When a (10-10) slab of FeMg2BaH8 (space group P-3m1, no. 164) (t_film = 11.7 Å) is calculated with DFT (PBEsol), the valence band maximum below the vacuum level is 3.87 eV.

We ran HISS on a (100) slab of TlAsSe3 (space group P21, no. 4) (t_film = 19.1 Å) and found that its valence band maximum below the vacuum level is 5.19 eV.